DFT results

With rev-vdW-DF2, we obtain for adsorbed SiH3CH3 on tetragonal MoSi2(112) (Si termination, 14.5 F/nm² preadsorbed) (1.24 nm² cell) (remark: the surface itself rearranges; the layer has a lower arrangement that the search missed; may include a further rebuilding of the surface) an intra-adsorbate C–H bond length of 1.10 Å, an intra-adsorbate C–Si bond length of 1.88 Å and an intra-adsorbate Si–H bond length of 1.49 Å.